Computed values

rhombohedral Ru₃Ir₂Ni₂ [No. 166] (+2% (101̄0) biaxial strain) was studied in MACE-MPA-0 (machine-learned potential), where its atomic volume equals 13.8 Å3/atom.
Pb4Se3Te [Cmmm] was studied in r2SCAN, where its calculated energy band gap equals 0.54 eV.